Simulation summary

CH<sub>3</sub>NHCH<sub>2</sub> adsorbed on the Ru (0001) facet was studied in rev-vdW-DF2, where its net Bader charge of the adsorbate equals -0.15 e, its adsorption-induced work function change at a coverage of one adsorbate per 1.02 nm² equals -0.98 eV and its highest harmonic wavenumber of the adsorbate equals 3327 cm^-1.
NH<sub>3</sub> adsorbed on the Mo(110) surface precovered with 1.1 × 10^14 C<sub>6</sub>H<sub>6</sub>/cm² (cell cross-section 1.75 nm^2) was studied in rev-vdW-DF2, where its net Bader charge of the adsorbate equals 0.04 e, its adsorbate-induced work function change equals -0.34 eV and its highest harmonic wavenumber of the adsorbate equals 3425 cm^-1.